Simulation summary

Crystal & Space group & Method & D(E) averaged from about 0.2 eV below to about 0.2 eV above E_F [states/eV per atom] \\
\hline
simple cubic Ge & Pm-3m & PW91 & 0.488 \\